{"formula": "S₄TaW", "sg": "#160", "case": "1 + 1 superlattice", "xc": "SCAN", "remark": "doubtful: it includes the strain energy of another functional's geometry", "enthalpy of formation [eV per atom]": -0.98}
{"formula": "CrVW₆", "sg": "#59", "case": "2 + 2 superlattice", "xc": "SevenNet-0 (machine-learned potential)", "enthalpy of formation [eV per atom]": -0.10}
{"formula": "BiCdHSr", "sg": "#129", "xc": "PBEsol+D3(BJ)", "enthalpy of formation [eV per atom]": -0.58}
{"formula": "Nb2Ir2SiGe", "sg": "P-6m2", "xc": "LDA", "enthalpy of formation [eV per atom]": -0.67}
{"formula": "PtW", "sg": "#51", "xc": "LDA", "remark": "doubtful: it includes the strain energy of another functional's geometry", "enthalpy of formation [eV per atom]": -0.26}
{"formula": "B₃MoV", "sg": "#38", "case": "1 + 1 superlattice", "xc": "PBEsol", "enthalpy of formation [eV per atom]": -0.67}
{"formula": "CoLa", "sg": "#194", "xc": "PBEsol", "enthalpy of formation [eV per atom]": -0.08}
{"formula": "PtAuAg2", "sg": "R-3m", "case": "2 + 2 superlattice", "xc": "PBEsol", "enthalpy of formation [eV per atom]": -0.04}
{"formula": "GeMo₂NbSiZr", "sg": "#6", "case": "1 + 1 superlattice", "xc": "LDA", "remark": "doubtful: it includes the strain energy of another functional's geometry", "enthalpy of formation [eV per atom]": -0.56}
{"formula": "CoFeGeSiY", "sg": "#31", "case": "2 + 2 superlattice", "xc": "r2SCAN-L", "remark": "doubtful: it includes the strain energy of another functional's geometry", "enthalpy of formation [eV per atom]": -0.59}
{"formula": "Co₂Mo₂TaTi₂W", "sg": "#25", "case": "1 + 1 superlattice", "xc": "PBEsol", "enthalpy of formation [eV per atom]": -0.05}
{"formula": "BaFeO₆RuSr", "sg": "#216", "case": "1 + 1 superlattice", "xc": "PBEsol", "remark": "not the ground state; doubtful: a reported test of magnetic order or of stability may not show what is said of it", "enthalpy of formation [eV per atom]": -1.98}